N on O's site in amorphous In-Ga oxide (In:Ga = 2:1) (at an O site originally bonded to In at 2.12 Å, In at 2.15 Å, In at 2.24 Å, In at 2.26 Å, Fermi level at the conduction band minimum, against ½N2 and ½O2) was studied in r2SCAN meta-GGA (remark: a learned potential made the glass; not checked against measurements, and a related check on crystals missed; one site in one model), where its formation energy at charge +1 equals 4.57 eV and its formation energy at charge -1 equals 4.14 eV.
SiN(C(CH3)(NCH(CH3)2))(CH(CH3)2) adsorbed on Co(0001) was studied in r²SCAN+rVV10//rev-vdW-DF2 (remark: the same calculation in rev-vdW-DF2 missed its lab check; its magnetic state may differ from rev-vdW-DF2's), where its formation energy referenced to gas-phase CH4, NH3, SiH4 and H2 equals 5.47 eV.
BHI on Mo(110) was studied in RPBE//rev-vdW-DF2 (remark: the same calculation in rev-vdW-DF2 missed its lab check; some starts fell apart, so it may be short-lived), where its E_f [BH3(g)/HI(g)/H2(g) reference] equals -2.54 eV.
Within HISS, hydrogen interstitial close to the amorphous HfO2/amorphous InGaZn4O7 interface (3.9 Å inside a-InGaZn4O7 from interface 2, coordinated by 1 O (q = +1) or 2 Zn (q = -1), E_F = E_V of a-InGaZn4O7, H2 molecule reference) (remark: one site in one model; not checked against measurements) is found to have a formation energy of the defect with charge q = +1 of -3.82 eV and a formation energy of the defect with charge q = -1 of 4.39 eV.
an O vacancy near the interface of amorphous Al2O3 on amorphous InGa3Zn2O8 (1.2 Å into the amorphous Al2O3 from interface 1, at a site bonded to 2 Al + 1 Ga, Fermi level at the VBM of amorphous InGa3Zn2O8, against O2 molecules) was studied in HISS (remark: one site in one model; not checked against measurements), where its formation energy of the defect with charge q = 0 equals 5.59 eV.
Within r²SCAN+rVV10//rev-vdW-DF2, PO(ads) on CoSi2(111) with Si termination (remark: the same calculation in rev-vdW-DF2 missed its lab check) is found to have an E_f [H2O(g)/PH3(g)/H2(g) reference] of -1.26 eV.
Ti(NH3)I adsorbed on the N/Ti-terminated TiN(100) surface was studied in rev-vdW-DF2 (remark: this method missed its lab check), where its formation energy (reference phases: Ti(s), HI(g), NH3(g), H2(g)) equals -1.86 eV.
Within RPBE//rev-vdW-DF2, NH2NH adsorbed on Ru(0001) precovered with 1.3 dmbd per nm² (1.59 nm² cell, dmbd: 2,3-dimethylbutadiene) (remark: the same calculation in rev-vdW-DF2 missed its lab check on clean surfaces) is found to have an energy of formation from NH3(g) and H2(g) of 1.35 eV.
amorphous InGaZnO4 containing an O_i defect (at a site where it rests at charge 0 as a peroxide ion, with O bonded to Ga at 1.94 Å, In at 2.21 Å, and O bonded to In at 2.10 Å, Zn at 2.17 Å, Fermi level at the conduction band minimum, against ½O2) was studied in DD-PBE0 (remark: a learned potential made the glass; not checked against measurements, and a related check on crystals missed; one site in one model), where its formation energy at charge 0 equals 0.96 eV and its formation energy at charge -2 equals -2.36 eV.
Within optB88-vdW//rev-vdW-DF2, cyclo[CCHCHCHCHCH] adsorbed on Ru/Si-terminated CsCl-type RuSi(110) (remark: the same calculation in rev-vdW-DF2 missed its lab check) is found to have an energy of formation from CH4(g) and H2(g) of 6.17 eV.
Within HSE06 hybrid DFT, H_i defect in amorphous In-Ga-Zn oxide, cation ratio In:Ga:Zn = 2:3:1 (mean over 4 sites with 1 In + 1 Ga + 1 Zn around the hydroxyl's O, Fermi level at the conduction band minimum, against ½H2) (remark: a learned potential made the glass; not checked against measurements) is found to have a formation energy at charge +1 of -0.82 eV.
Within r²SCAN+rVV10//rev-vdW-DF2, RhO(cod) adsorbed on Rh(111) (cod: 1,5-cyclooctadiene) (remark: the same calculation in rev-vdW-DF2 missed its lab check; the slab's lower magnetic state isn't used) is found to have a formation energy (reference phases: Rh(s), CH4(g), H2O(g), H2(g)) of 7.76 eV.
SiHOH(ads) on Mo3Si(110) with Si termination was studied in optB88-vdW//rev-vdW-DF2 (remark: the same calculation in rev-vdW-DF2 missed its lab check; some starts fell apart, so it may be short-lived), where its E_f [H2O(g)/SiH4(g)/H2(g) reference] equals -1.65 eV.
a substitutional nitrogen impurity (N_O) in amorphous In-Ga-Zn-O of composition In:Ga:Zn = 4:2:3 (O site, d(In–O) = 2.07, 2.10, 2.17 Å in the defect-free cell, E_F = E_CBM, chemical potentials from ½N2 and ½O2) was studied in HISS (remark: a learned potential made the glass; not checked against measurements, and a related check on crystals missed; a single hole may be bound too weakly; one site in one model), where its formation energy at charge 0 equals 4.75 eV.
Within r²SCAN+rVV10//rev-vdW-DF2, BCl2 adsorbed on Ni(111) (remark: the same calculation in rev-vdW-DF2 missed its lab check) is found to have an E_f [HCl(g)/BH3(g)/H2(g) reference] of -3.05 eV.
a substitutional nitrogen impurity (N_O) in amorphous In-Ga-Zn-O of composition In:Ga:Zn = 10:1:1 (O site initially coordinated by four In (2.11, 2.18, 2.20, 2.44 Å), Fermi level at the CBM, chemical potentials from ½N2 and ½O2) was studied in r2SCAN meta-GGA (remark: a learned potential made the glass; not checked against measurements, and a related check on crystals missed; a single hole may be bound too weakly; one site in one model), where its formation energy at charge 0 equals 4.69 eV.